{"compound": "HfSi2", "system": "(0001) slab, approximately 11 Å thick, with Zr on the outermost Hf sites", "method": "HSEsol", "remark": "doubtful", "DOS near E_F (about ±0.2 eV) [states/eV per atom]": 0.293}
{"compound": "LuBiO2", "space_group": "R-3m", "system": "(11-20) surface, 6.8 Å film", "method": "PBEsol", "DOS near E_F (about ±0.2 eV) [states/eV per atom]": 0.132}
{"compound": "Fe3Ni", "space_group": "Immm", "method": "r2SCAN", "DOS near E_F (about ±0.2 eV) [states/eV per atom]": 0.739, "⟨v_F⟩ [10⁵ m/s]": 3.485, "spin polarization ratio near the Fermi energy [%]": -65.40, "highest spin magnetic moment among all atomic sites [Bohr magnetons]": 2.833}
{"compound": "Pd2In (100)", "space_group": "Pnma, no. 62", "system": "5.6 Å slab", "method": "WC", "remark": "doubtful", "DOS near E_F (about ±0.2 eV) [states/eV per atom]": 0.543}
{"compound": "Mo2IrCo", "space_group": "P4/mmm", "system": "(110) surface, 7.6 Å film", "method": "LDA", "DOS near E_F (about ±0.2 eV) [states/eV per atom]": 1.107}
{"compound": "Ca2Ir2Al3", "space_group": "C2/m", "system": "(001) surface, 12.8 Å film", "method": "N12", "remark": "doubtful", "DOS near E_F (about ±0.2 eV) [states/eV per atom]": 0.474}
{"compound": "RuNi2Al3 (101)", "space_group": "P4/mmm, no. 123", "system": "5.6 Å slab", "method": "rMS-RPBEl", "DOS near E_F (about ±0.2 eV) [states/eV per atom]": 0.646}
{"compound": "YScAs", "space_group": "P4/nmm", "system": "(101) surface, 14.4 Å film", "method": "LDA", "DOS near E_F (about ±0.2 eV) [states/eV per atom]": 1.164}
{"compound": "LaIrCoO6 (11-20)", "space_group": "P312, no. 149", "system": "10.1 Å slab", "method": "r2SCAN+rVV10", "remark": "doubtful: the run may have ended in a false, metastable or unconverged electronic or spin state", "DOS near E_F (about ±0.2 eV) [states/eV per atom]": 0.288, "spin polarization ratio near the Fermi energy [%]": -4.66, "highest spin magnetic moment among all atomic sites [Bohr magnetons]": 1.944}
{"compound": "ScZr2Au6 (100)", "space_group": "C2/m, no. 12", "system": "6.5 Å slab", "method": "r2SCAN", "DOS near E_F (about ±0.2 eV) [states/eV per atom]": 0.647}
{"compound": "Ag2RhCl6", "space_group": "R-3, no. 148", "method": "LDA", "DOS near E_F (about ±0.2 eV) [states/eV per atom]": 1.116}
{"compound": "Au2Al (100)", "space_group": "Pnma, no. 62", "system": "6.8 Å slab", "method": "PBEsol", "DOS near E_F (about ±0.2 eV) [states/eV per atom]": 0.398}
{"compound": "MnFe3Co2", "space_group": "Cmmm, no. 65", "method": "PBEsol+SOC", "DOS near E_F (about ±0.2 eV) [states/eV per atom]": 0.783, "highest spin magnetic moment among all atomic sites [Bohr magnetons]": 2.612, "largest orbital moment magnitude on any atom [Bohr magnetons]": 0.066}
{"compound": "zeta′-Au5Sn", "method": "r2SCAN", "DOS near E_F (about ±0.2 eV) [states/eV per atom]": 0.256}
{"compound": "Ca2RuSi2 (010)", "space_group": "C2/m, no. 12", "system": "4.3 Å slab", "method": "HSE06", "DOS near E_F (about ±0.2 eV) [states/eV per atom]": 0.445}
{"compound": "NbPdGa (110)", "space_group": "I4mm, no. 107", "system": "6.1 Å slab", "method": "HISS", "DOS near E_F (about ±0.2 eV) [states/eV per atom]": 0.285}